Calculated properties

At the DFT-PBEsol level, trigonal Y2RhGa6 (space group P-3, No. 147) shows a density of states within about 0.4 eV of the Fermi level of 0.546 states/eV per atom.
According to DFT-PBEsol, As at the Bi position (site 2 of 2) in rhombohedral MgFeBi2O6 (space group R3, No. 146) (site fraction 1/8) has a density of states within about 0.4 eV of the Fermi level of 0.289 states/eV per atom, a spin polarisation near the Fermi level of -84.76 %, a net spin moment of the cell of 16 μB and a largest spin moment on one atom of 3.770 μB.